Computed values

- Ge2TeSe in Pmc21: r2SCAN+D4 magnetic moment 0.00 μB per atom